Within HSE06 hybrid DFT, Ca on Al's site next to Si on Al's site in alpha-Al2O3 (space group R-3c) (charge +2, spin 1, about C1 symmetry, nucleus: O with 3 Al at 1.86 to 1.94 Å, 1 O at 2.13 Å and 1 Ca at 2.14 Å, 5.82 Å from the atom with the most spin) is found to have a Np↑ − Np↓ in the atom's PAW sphere of 0.369 electrons.